Calculated properties

triclinic Ga14Se7BiTe13 (P1, triclinic) by WC (remark: doubtful) => largest spin moment on one atom 0.044 μB
KOsF6 (R-3), (11-20) surface, 3.8 Å film by HSE06 => largest spin moment on one atom 1.507 μB
tetragonal HfZr4Co5 (P4/mmm, tetragonal) by r2SCAN (remark: doubtful) => largest spin moment on one atom 1.470 μB
trigonal In2GaAl3P6 (P3m1, trigonal), neutral P vacancy (site 1 of 6), 36 atoms per supercell by MGGAC => largest spin moment on one atom 0.148 μB
orthorhombic Ag2CrGaF8 (Cmmm, orthorhombic), (010) slab, 3.8-Å-thick slab by r2SCAN => largest spin moment on one atom 2.559 μB
tetragonal Zr3GeO8 (I-42m, tetragonal), Re on the Ge site, on 1 of 4 sublattice sites by optB86b-vdW (remark: doubtful: differences from other cells or methods may come from unequal k-meshes, smearings or other settings) => largest spin moment on one atom 0.758 μB
trigonal Cr2S3Se (P3m1, trigonal), neutral antisite Se on the Cr sublattice (next to 3 S and 3 Se), 24 atoms per supercell by SCAN+rVV10 => largest spin moment on one atom 2.594 μB
rhombohedral PrTlTe2 (R-3m, rhombohedral) by HISS => largest spin moment on one atom 2.219 μB
PdFeCl4 (I-4), Cr substituting for Fe, 1 in 4 by r2SCAN => largest spin moment on one atom 3.712 μB
rhombohedral MgLa2FeS6 (R-3, rhombohedral) by HSE06 => largest spin moment on one atom 2.371 μB
ZrTiV2N4 (R3m), Ni substituting for V (site 1 of 4), 25% Ni by HISS => largest spin moment on one atom 1.644 μB
tetragonal K2FeGeTe4 (I-42m, tetragonal) by LDA => largest spin moment on one atom 3.100 μB